First-principles data

3R-silver aluminate(11$\bar{2}$0) surface, slab thickness = 4.3 Å
functional: PBEsol
specific surface energy: 1.48 J/m2

NiSi2 (Fm-3m), (111) surface, 9.3 Å film
functional: PET-MAD-S 1.6 (machine-learned potential)
specific surface energy: 1.28 J/m2